Simulation summary

Within r2SCAN, Ni2YGe3 in I4/mmm, No. 139 is found to have an absorptive part of the interband relative permittivity at 0.5 eV of 69, an absorptive part of the interband relative permittivity at 0.75 eV of 41, an absorptive part of the interband relative permittivity at 1 eV of 29, an absorptive part of the interband relative permittivity at 1.25 eV of 22, an absorptive part of the interband relative permittivity at 1.5 eV of 20 and an absorptive part of the interband relative permittivity at 2 eV of 14.

Within r2SCAN, GaTi3CN in P-3m1, No. 164 is found to have an absorptive part of the interband relative permittivity at 0.5 eV of 59, an absorptive part of the interband relative permittivity at 0.75 eV of 42, an absorptive part of the interband relative permittivity at 1 eV of 36, an absorptive part of the interband relative permittivity at 1.25 eV of 31, an absorptive part of the interband relative permittivity at 1.5 eV of 27 and an absorptive part of the interband relative permittivity at 2 eV of 21.

Zr4CS in C2/m was studied in r2SCAN, where its absorptive part of the interband relative permittivity at 3 eV equals 12 and its absorptive part of the interband relative permittivity at 5 eV equals 9.4.

PdRh3B2 in Pm, No. 6 was studied in r2SCAN, where its absorptive part of the interband relative permittivity at 3 eV equals 10 and its absorptive part of the interband relative permittivity at 5 eV equals 9.9.

Within r2SCAN+rVV10, La6Sb3AsS2 in C2/m, No. 12 is found to have an absorptive part of the interband relative permittivity at 0.5 eV of 2.0, an absorptive part of the interband relative permittivity at 0.75 eV of 1.8, an absorptive part of the interband relative permittivity at 1 eV of 1.4, an absorptive part of the interband relative permittivity at 1.25 eV of 2.0, an absorptive part of the interband relative permittivity at 1.5 eV of 4.3 and an absorptive part of the interband relative permittivity at 2 eV of 6.6.

Within r2SCAN, RhMg2Sc2 in I4/mmm, No. 139 is found to have an absorptive part of the interband relative permittivity at 0.5 eV of 66, an absorptive part of the interband relative permittivity at 0.75 eV of 46, an absorptive part of the interband relative permittivity at 1 eV of 31, an absorptive part of the interband relative permittivity at 1.25 eV of 28, an absorptive part of the interband relative permittivity at 1.5 eV of 22 and an absorptive part of the interband relative permittivity at 2 eV of 16.

Within r2SCAN, NiAlSi in Pnma is found to have an absorptive part of the interband relative permittivity at 0.5 eV of 60, an absorptive part of the interband relative permittivity at 0.75 eV of 25, an absorptive part of the interband relative permittivity at 1 eV of 9.8, an absorptive part of the interband relative permittivity at 1.25 eV of 5.1, an absorptive part of the interband relative permittivity at 1.5 eV of 3.6 and an absorptive part of the interband relative permittivity at 2 eV of 4.7.

Within r2SCAN, V2Mo6Al in C2/m is found to have an absorptive part of the interband relative permittivity at 3 eV of 26 and an absorptive part of the interband relative permittivity at 5 eV of 14.